crystal, symmetry, system, functional, remark, substitution energy [eV]
ScPt2Ga7, No. 69, "Sn_Ga (12-fold site), site fraction 1/21", rev-vdW-DF2, doubtful: it includes the strain energy of another functional's geometry, 0.6
FeCo2NiB4, No. 6, "Cr_Fe, site fraction 1/4", r2SCAN, -, 0.1
SrPtGa, P63/mmc, "Cd substituting for Ga, 1 in 8", r2SCAN-L, doubtful: it includes the strain energy of another functional's geometry, 0.6
PdAl, No. 198, "Ge_Pd, site fraction 1/16", r2SCAN+SOC, doubtful: it includes the strain energy of another functional's geometry, 2.6
Nb5Te, No. 12, "Se_Te, site fraction 1/4", PBEsol, -, -0.2
ErAuCu4, No. 216, "Y_Er, site fraction 1/4", PBEsol, -, -0.2
HgIn4P4S, No. 160, "As_S, site fraction 1/4", HSE06, doubtful: it includes the strain energy of another functional's geometry, 1.8
In5GaN6, No. 146, "P_N (site 4 of 4), site fraction 1/12", BEEF-vdW, -, 0.3
AgInTe2, No. 122, "I_Te, site fraction 1/16", r2SCAN, doubtful, 0.6
1T-ZrTe2, P-3m1, "Lu substituting for Zr, 1 in 9", r2SCAN+D3(BJ), -, -0.5
IrGaAl4, No. 70, "Fe_Ir, site fraction 1/4", PET-OMat-S (machine-learned potential), -, 2.0
GaSF, -, "Sn substituting for Ga in a sheet, 1 in 12", r2SCAN+D3(BJ)-ATM, doubtful: it includes the strain energy of another functional's geometry, 2.0